DFT results

rutile (titanium dioxide) (+3% shear deformation between [001] and [100]) was studied in PBEsol (remark: doubtful), where its min. optical phonon freq. at Γ (imag. as negative) equals 31.50 cm^-1.

Within PET-OMAD-S (machine-learned potential), tantalum phosphide (I4_1md, No. 109) (-3% axial strain in the [100] direction) is found to have a min. optical phonon freq. at Γ (imag. as negative) of 133.8 cm^-1.

PdPtSbBi (P3m1) was studied in PBE, where its min. optical phonon freq. at Γ (imag. as negative) equals 68.14 cm^-1.

Within rigid-ion Morse (force field), Zr3GeO8 (P2/m, No. 10) is found to have a min. optical phonon freq. at Γ (imag. as negative) of -26.78 cm^-1.

TiAgAl2 (P4/mmm, No. 123) was studied in SevenNet-0 (machine-learned potential), where its min. optical phonon freq. at Γ (imag. as negative) equals 89.82 cm^-1.

Within PBEsol, scandium nitride (P6_3mc, No. 186) (constrained to the InN lattice) is found to have a min. optical phonon freq. at Γ (imag. as negative) of 170.4 cm^-1.

hexagonal WC (P-6m2) (+1% biaxial strain in the (0001) plane, other dimensions held) was studied in PET-OMat-S (machine-learned potential), where its min. optical phonon freq. at Γ (imag. as negative) equals 545.6 cm^-1.

Within MACE-MPA-0 (machine-learned potential), HfSiO4 (P-4m2) is found to have a min. optical phonon freq. at Γ (imag. as negative) of 99.10 cm^-1.

Within rVV10, SiS2-type beryllium chloride is found to have a min. optical phonon freq. at Γ (imag. as negative) of 78.08 cm^-1.

ordered In0.5Ga0.5Sb (P3m1, No. 156) (-2% equibiaxial strain in (10-10)) was studied in PBEsol, where its min. optical phonon freq. at Γ (imag. as negative) equals 14.71 cm^-1.

CsCl-type RuSi (Pm-3m) (+3.6% shear strain between [001] and [110]) was studied in PBEsol, where its min. optical phonon freq. at Γ (imag. as negative) equals 197.0 cm^-1.

Within PBEsol, BaPd2PGe (P4mm, No. 99) is found to have a min. optical phonon freq. at Γ (imag. as negative) of 94.01 cm^-1.